When trigonal HfTiS4 (No. 156) is calculated with LDA+SOC (remark: doubtful: the gap is so narrow that the bands may be inverted), the m_h* (harmonic average over directions) is 0.199 mₑ.
When monoclinic TaVO5 (No. 6) is calculated with r2SCAN, the m_h* (harmonic average over directions) is 1.837 mₑ.
In experiments on C (diamond, Fd-3m), the hole mass is 1.1 m_e (single crystal, 1e+16 carriers per cm³, 300 K, type IIb, p-type, optical). When hexagonal diamond (carbon) ((0001) plane strained biaxially by +2%, remaining dimensions unchanged) is calculated with LDA, the m_h* (harmonic average over directions) is 0.463 mₑ.
We ran PW91 on GeHf2O6 (C222) (remark: doubtful) and found that its m_h* (harmonic average over directions) is 2.829 mₑ.
When cubic indium trifluoride (No. 221) ((001) biaxial strain, ε = -1.2%) is calculated with PBEsol (remark: doubtful), the m_h* (harmonic average over directions) is 1.359 mₑ.
We ran rev-vdW-DF2 on Mo4SSe7 (Pm) (+0.75% biaxial strain in the (001) plane) and found that its m_h* (harmonic average over directions) is 0.922 mₑ, its E_strained − E_unstrained is 1.399 meV atom⁻¹ and its ⟨σ_∥⟩ (tension positive) is 1.597 GPa.
When CaF2 (Fm-3m) is calculated with rev-vdW-DF2, the m_h* (harmonic average over directions) is 1.980 mₑ.
We ran PBEsol on monoclinic TiSi2O6 (No. 5) ((100) biaxial strain, ε = +1%) and found that its m_h* (harmonic average over directions) is 2.611 mₑ.